{"compound": "MoCo8", "space_group": "I4/mmm", "system": "neutral Mo-on-Co antisite (next to 10 Co and 2 Mo), 27-atom cell", "method": "r²SCAN", "mean outward shift of the defect site's first shell of neighbours [Å]": 0.041, "largest shift of a host atom [Å]": 0.068}
{"compound": "Hf4GePN2", "space_group": "#187", "system": "neutral vacancy on the P sublattice (V_P), calculated in a cell of 32 atoms", "method": "r²SCAN", "mean outward shift of the defect site's first shell of neighbours [Å]": 0.006, "largest shift of a host atom [Å]": 0.045}
{"compound": "YPt9Ga2", "space_group": "#123", "system": "neutral vacancy on the Pt sublattice (V_Pt) (site 4 of 4), calculated in a cell of 24 atoms", "method": "r²SCAN", "mean outward shift of the defect site's first shell of neighbours [Å]": -0.070, "largest shift of a host atom [Å]": 0.325}
{"compound": "Na2LiTaS4", "space_group": "#111", "system": "neutral vacancy on the Li sublattice (V_Li), calculated in a cell of 32 atoms", "method": "r²SCAN", "mean outward shift of the defect site's first shell of neighbours [Å]": 0.048, "largest shift of a host atom [Å]": 0.048}
{"compound": "Ba5Pd2Au", "space_group": "Fmmm", "system": "neutral Pd vacancy, 32-atom cell", "method": "r²SCAN", "remark": "doubtful: the result may have an error that comes from the set-up or the analysis", "mean outward shift of the defect site's first shell of neighbours [Å]": 0.124}
{"compound": "PtPdSi", "space_group": "#129", "system": "neutral Pd-on-Si antisite (Pd_Si), calculated in a cell of 24 atoms", "method": "r²SCAN", "mean outward shift of the defect site's first shell of neighbours [Å]": 0.145, "largest shift of a host atom [Å]": 0.371}
{"compound": "Ni9CuSi2", "space_group": "P4/mmm", "system": "neutral Cu vacancy, 48-atom cell", "method": "PBEsol", "mean outward shift of the defect site's first shell of neighbours [Å]": -0.039, "largest shift of a host atom [Å]": 0.042}
{"compound": "Pd2SnSe3", "space_group": "#147", "system": "neutral vacancy on the Se sublattice (V_Se), calculated in a cell of 36 atoms", "method": "r²SCAN", "mean outward shift of the defect site's first shell of neighbours [Å]": -0.097, "largest shift of a host atom [Å]": 0.385}
{"compound": "Ba3Ga5", "space_group": "#194", "system": "neutral vacancy on the Ga sublattice (V_Ga) (4-fold site), calculated in a cell of 32 atoms", "method": "r²SCAN", "mean outward shift of the defect site's first shell of neighbours [Å]": -0.125, "largest shift of a host atom [Å]": 0.262}
{"compound": "TlGe3SbTe5", "space_group": "#8", "system": "neutral Sb-on-Te antisite (Sb_Te) (site 1 of 5), calculated in a cell of 30 atoms", "method": "r²SCAN", "mean outward shift of the defect site's first shell of neighbours [Å]": -0.102, "largest shift of a host atom [Å]": 0.123}
{"compound": "In2GaAlSb4", "space_group": "#115", "system": "neutral Sb-on-In antisite (Sb_In) (site 3 of 3), calculated in a cell of 32 atoms", "method": "r²SCAN", "mean outward shift of the defect site's first shell of neighbours [Å]": 0.143, "largest shift of a host atom [Å]": 0.149}
{"compound": "Sc2NiAl8", "space_group": "#123", "system": "neutral Ni-on-Sc antisite (Ni_Sc), calculated in a cell of 44 atoms", "method": "r²SCAN", "mean outward shift of the defect site's first shell of neighbours [Å]": -0.053, "largest shift of a host atom [Å]": 0.104}
{"compound": "BaMgZn2Al2", "space_group": "P-3m1", "system": "neutral Al vacancy, 24-atom cell", "method": "r²SCAN", "mean outward shift of the defect site's first shell of neighbours [Å]": 0.068, "largest shift of a host atom [Å]": 0.116}
{"compound": "ZnIn5Te8", "space_group": "#5", "system": "neutral vacancy on the Te sublattice (V_Te) (site 2 of 4), calculated in a cell of 28 atoms", "method": "r²SCAN", "mean outward shift of the defect site's first shell of neighbours [Å]": -0.602, "largest shift of a host atom [Å]": 1.160}
{"compound": "NbRhAu", "space_group": "#107", "system": "neutral vacancy on the Nb sublattice (V_Nb), calculated in a cell of 27 atoms", "method": "r²SCAN", "mean outward shift of the defect site's first shell of neighbours [Å]": -0.016, "largest shift of a host atom [Å]": 0.448}
{"compound": "Sc3Ru2Au", "space_group": "#123", "system": "neutral Au-on-Ru antisite (Au_Ru), calculated in a cell of 24 atoms", "method": "r²SCAN", "mean outward shift of the defect site's first shell of neighbours [Å]": 0.060, "largest shift of a host atom [Å]": 0.065}
{"compound": "K2CuPbN6O12", "space_group": "#69", "system": "neutral Pb-on-K antisite (Pb_K), calculated in a cell of 44 atoms", "method": "PBEsol", "mean outward shift of the defect site's first shell of neighbours [Å]": -0.058, "largest shift of a host atom [Å]": 0.305}
{"compound": "Ti3Ir2CuGaAl2", "space_group": "#38", "system": "neutral Ga-on-Al antisite (Ga_Al), calculated in a cell of 27 atoms", "method": "r²SCAN", "mean outward shift of the defect site's first shell of neighbours [Å]": -0.002, "largest shift of a host atom [Å]": 0.030}
{"compound": "CoNi3Ge2Si2", "space_group": "#38", "system": "neutral vacancy on the Si sublattice (V_Si) (10-fold site), calculated in a cell of 32 atoms", "method": "r²SCAN", "mean outward shift of the defect site's first shell of neighbours [Å]": 0.059, "largest shift of a host atom [Å]": 0.247}
{"compound": "ScSb3Se6", "space_group": "#1", "system": "neutral Se-on-Sb antisite (Se_Sb) (site 2 of 3), calculated in a cell of 30 atoms", "method": "rVV10", "mean outward shift of the defect site's first shell of neighbours [Å]": -0.015, "largest shift of a host atom [Å]": 0.257}
{"compound": "Si2CGe", "space_group": "#8", "system": "neutral vacancy on the Si sublattice (V_Si) (site 6 of 8), calculated in a cell of 48 atoms", "method": "r²SCAN", "mean outward shift of the defect site's first shell of neighbours [Å]": 0.450, "largest shift of a host atom [Å]": 0.535}
{"compound": "LaNiBi", "space_group": "#216", "system": "neutral vacancy on the Bi sublattice (V_Bi), calculated in a cell of 24 atoms", "method": "r²SCAN", "mean outward shift of the defect site's first shell of neighbours [Å]": 0.228, "largest shift of a host atom [Å]": 0.228}
{"compound": "Ti2FeCoSb2", "space_group": "#115", "system": "neutral Fe-on-Sb antisite (Fe_Sb), calculated in a cell of 24 atoms", "method": "r²SCAN", "remark": "doubtful", "mean outward shift of the defect site's first shell of neighbours [Å]": -0.098, "largest shift of a host atom [Å]": 0.104}
{"compound": "Ca4Au3Sb", "space_group": "#139", "system": "neutral Sb-on-Au antisite (Sb_Au) (8-fold site), calculated in a cell of 32 atoms", "method": "r²SCAN", "mean outward shift of the defect site's first shell of neighbours [Å]": 0.043, "largest shift of a host atom [Å]": 0.210}
{"compound": "YRuPdSi2", "space_group": "#119", "system": "neutral Y-on-Ru antisite (Y_Ru), calculated in a cell of 25 atoms", "method": "r²SCAN", "mean outward shift of the defect site's first shell of neighbours [Å]": 0.273, "largest shift of a host atom [Å]": 0.279}
{"compound": "HfZr2NbZn8", "space_group": "#8", "system": "neutral vacancy on the Zr sublattice (V_Zr) (next to 1 Hf, 12 Zn and 3 Zr), calculated in a cell of 36 atoms", "method": "r²SCAN", "mean outward shift of the defect site's first shell of neighbours [Å]": -0.015, "largest shift of a host atom [Å]": 0.238}
{"compound": "Ba2Au4GaGe3", "space_group": "#115", "system": "neutral vacancy on the Ba sublattice (V_Ba), calculated in a cell of 30 atoms", "method": "r²SCAN", "mean outward shift of the defect site's first shell of neighbours [Å]": -0.053, "largest shift of a host atom [Å]": 0.132}
{"compound": "Pb8SSe7", "space_group": "Pmmm", "system": "neutral Pb vacancy (site 4 of 4), 32-atom cell", "method": "r²SCAN", "mean outward shift of the defect site's first shell of neighbours [Å]": 0.076, "largest shift of a host atom [Å]": 0.183}
{"compound": "ZrNH", "space_group": "#216", "system": "neutral vacancy on the Zr sublattice (V_Zr), calculated in a cell of 48 atoms", "method": "r²SCAN", "mean outward shift of the defect site's first shell of neighbours [Å]": 0.042, "largest shift of a host atom [Å]": 0.202}
{"compound": "Mo3VSe3Te5", "space_group": "#156", "system": "neutral vacancy on the Se sublattice (v_Se) (site 1 of 3), calculated in a cell of 36 atoms", "method": "rVV10", "mean outward shift of the defect site's first shell of neighbours [Å]": 0.550, "largest shift of a host atom [Å]": 1.879}
{"compound": "Ti2Ta4Nb", "space_group": "#2", "system": "neutral Ta-on-Nb antisite (Ta_Nb), calculated in a cell of 35 atoms", "method": "r²SCAN", "mean outward shift of the defect site's first shell of neighbours [Å]": 0.013, "largest shift of a host atom [Å]": 0.026}
{"compound": "Mg3CdZn2Te6", "space_group": "Cm", "system": "neutral Mg vacancy (site 1 of 3), 36-atom cell", "method": "r²SCAN", "mean outward shift of the defect site's first shell of neighbours [Å]": -0.157, "largest shift of a host atom [Å]": 0.338}